Calculated properties

Q: What does detailed balance with unit sticking on optB88-vdW//rev-vdW-DF2 give for CH3CH(CH3)NCH2* on Si-terminated CoSi2(111) (remark: the same calculation in rev-vdW-DF2 missed its lab check on binding energies)?
A: The log10 k_des (s⁻¹) at 200 °C is 3.5, the log10 k_des (s⁻¹) at 300 °C is 6.1 and the log10 k_des (s⁻¹) at 400 °C is 7.9.